Simulation summary

According to HSE06 ΔSCF on r²SCAN+rVV10 geometries, a C atom (in C9H24HfN3; bonded to 3 H and C; one of 3 alike) of the adsorbed product of the step N-H* + Hf(NEtMe)4 → N-Hf(NEtMe)3* + HNEtMe on α-cristobalite SiO2(101) surface with 4.9 NH2 groups per nm² (surface coverage 0.61 nm⁻²) (remark: its lab check passed, but had no case like this; one of several forms of this termination; the surface is metastable, as it has a lower form; the product may have lower forms) has a C 1s core ionization energy (relative to the vacuum level of the surface with no adsorbate, calibrated using one experimental peak) of 289.00 eV.